Simulation summary

According to PBE, a two-dimensional crystal of diarsenic trisulfide (As$_{2}$S$_{3}$) has an electron affinity χ of 4.6 eV.
At the PBE level, a sheet of PbP shows an electron affinity χ of 4.7 eV.
According to HSE06, a two-dimensional crystal of tin(II) selenide (SnSe) has an electron affinity χ of 3.4 eV.
At the r²SCAN+rVV10 level, a two-dimensional crystal of thallous iodide (TlI) (+6% biaxial strain in its plane) shows an electron affinity χ of 2.5 eV.
At the r²SCAN level, a sheet of HfZrSe6 (+1% biaxial strain in its plane) (remark: doubtful) shows an electron affinity χ of 5.0 eV.
At the HSE03 level, a two-dimensional crystal of Bi1 Sc1 Se4 Sn1 (remark: doubtful) shows an electron affinity χ of 5.1 eV.
At the r²SCAN level, a two-dimensional crystal of ordered W$_{0.5}$Mo$_{0.5}$S$_{2}$ (+2% biaxial strain in its plane) shows an electron affinity χ of 4.6 eV.
At the PBEsol+D3 level, a two-dimensional crystal of Bi1 Sb1 Se3 (remark: doubtful) shows an electron affinity χ of 5.0 eV.